1. Al₅RuTi (space group P4/mmm): r²SCAN unit-cell edge length a 4.115 angstrom, unit-cell parameter c 6.621 angstrom
2. Cs₄O₈SeTe (space group Cmmm): r²SCAN mass per unit volume 5.777 g/cm^3, ⟨dNN⟩ 2.152 angstrom, unit-cell edge length a 5.684 angstrom, lattice constant b 15.41 angstrom, unit-cell parameter c 5.685 angstrom, average distance between Te and its 6 nearest neighbours 1.976 angstrom
3. AgAlCd₂S₄ (space group Ama2): DFT-LDA (remark: doubtful: it includes the strain energy of another functional's geometry) formation energy -0.72 eV per atom
4. Al₃GaP₄S₁₂Se₄ (space group P1): r²SCAN average electron effective mass 0.83 m0
5. FeHf₆Sn₂ (space group P6̄2m): PET-OMat-S (machine-learned potential) second-order elastic constant C44 79.92 GPa, max. Γ phonon freq. (computed cell) 218.2 cm⁻¹, Poisson's ratio (Voigt–Reuss–Hill average) 0.282, vL (polycrystal) 3.956 km/s, transverse sound velocity vt of the polycrystalline aggregate 2.179 km/s, θD from the mean sound velocity 263.1 K
6. Pd₄Rh (space group R3̄m), (101̄1) surface, 7.1 Å thin film: HSE work function 4.92 eV
7. Hg₃Se₄Sn (space group I4̄2m): HSE unit-cell edge length a 6.333 angstrom, unit-cell parameter c 12.62 angstrom, mass per unit volume 6.799 g/cm^3, ⟨dNN⟩ 2.715 angstrom, average distance between Hg and its 4 nearest neighbours 2.695 angstrom
8. InNi₂Y (space group P6₃/mmc): MACE-MPA-0 (machine-learned potential) second-order elastic constant C44 39.47 GPa, Poisson's ratio (Voigt–Reuss–Hill average) 0.298, vL (polycrystal) 4.084 km/s, transverse sound velocity vt of the polycrystalline aggregate 2.190 km/s, θD from the mean sound velocity 276.3 K
9. NaAlPH (space group P63mc), neutral P vacancy, 72-atom cell: r²SCAN average displacement of first-nearest-neighbor atoms away from the defect site -0.241 angstrom, maximum host-atom displacement Δr_max 0.253 angstrom
10. AgSe₃SrY (space group P2₁/m), neutral silver-on-strontium antisite, 24 atoms per supercell: HSE calculated widest gap in the density of states around EF 1.647 eV, calculated HOMO-LUMO gap 0.000 eV
11. AlCuPt₂ (space group P4/mmm), aluminum-site nickel, site fraction 1/8: r²SCAN+rVV10 mean density of states in a window of roughly ±0.4 eV centred on EF 0.348 states/eV per atom
12. GeN₂SiV₄ (space group P6̄m2), (112̄0) surface, 4.4 Å thin film: GGA-PBEsol work function 4.04 eV
13. B₂O₆U, boron-site zinc in a sheet, site fraction 1/6: HISS calculated widest gap in the density of states around EF 3.720 eV, calculated HOMO-LUMO gap 1.830 eV, total spin magnetic moment of the cell 1 Bohr magnetons, largest local magnetic moment (spin contribution) 0.649 Bohr magnetons
14. MgZnZr₄ (space group P4/mmm), zirconium-site titanium (next to 4 Mg and 8 Zr), site fraction 1/16: GGA-PBEsol ΔE_sub 0.25 eV
15. Se₈Ti₃Zr (space group R3̄m), 2D sheet, 1L: HSE06+D3(BJ) (remark: doubtful) calculated lowest direct bandgap 0.317 eV
16. In₅IrZr (space group P4/mmm): r²SCAN mean density of states in a window of roughly ±0.4 eV centred on EF 0.404 states/eV per atom